Simulation summary

Compound & Case & Functional & Remark & P 2p3/2 chemical shift referenced to the phosphorus atom bonded to 3 H in the free PH$_{3}$ molecule [eV] & Initial-state part of BE(P 2p3/2) − BE(2p3/2 of P bonded to 3 H in PH$_{3}$ gas) [eV] & P 2p3/2 BE shift due to final-state effects, referenced to P with 3 bonded H neighbors in PH$_{3}$ vapor [eV] \\
\hline
aminated monoclinic HfO$_{2}$(001) (bridging NH$_{2}$: 3.8 nm⁻², bridging OH: 3.8 nm⁻²) & P atom (bonded to 3 H, and to Hf of the surface) of intact adsorbed PH3, adsorbed at an areal density of 0.95/nm² & r2SCAN ΔSCF on r2SCAN+rVV10 geometries & not checked against measurements; the surface is metastable, as it has a lower form & -0.94 & 0.70 & -1.64 \\